Computed values

crystal & space group & functional & result \\
\hline
In$_3$Cu$_3$Sr & Pmmn & r²SCAN & product of resistivity and electron mean free path along the least favourable axis 27.5 ×10⁻¹⁶ Ω m² \\
Pt$_3$PdCa$_2$As$_4$ & P$\bar{4}$m2 & r²SCAN & product of resistivity and electron mean free path along the least favourable axis 28.0 ×10⁻¹⁶ Ω m² \\
Ir$_3$La$_2$Si$_5$ & Ibam & r²SCAN & product of resistivity and electron mean free path along the least favourable axis 40.5 ×10⁻¹⁶ Ω m² \\
ordered Hf$_{0.5}$Zr$_{0.5}$Co & P4/mmm & r²SCAN & product of resistivity and electron mean free path along the least favourable axis 12.9 ×10⁻¹⁶ Ω m²; current spin polarization 51 % \\